Simulation summary

AgScP$_{2}$Se$_{6}$ (P$\bar{3}$1c) | r2SCAN+D3(BJ) | volume 24.2 Å³/atom
Ti2Ge (P4/nmm), Hf substituting for Ti (5-fold site), 1 in 16 | MACE-MPA-0 (machine-learned potential) | substitution energy -0.10 eV
In$_{6}$P$_{2}$As$_{3}$Sb (Pmm2) | PET-OMAD-S (machine-learned potential) | shear modulus (Hill average) 24.90 GPa | Young's modulus (Hill average) 64.78 GPa | Poisson's ratio (Hill average) 0.301 | Vickers hardness (empirical estimate) 3.759 GPa | longitudinal speed of sound in a polycrystal 4.029 km/s | transverse speed of sound in a polycrystal 2.150 km/s
Ga$_{5}$IrSc$_{3}$ (P$\bar{6}$2m), (10$\bar{1}$0) surface, 17.1 Å film | HISS (remark: doubtful: it includes the strain energy of another functional's geometry) | surface energy 1.73 J/m2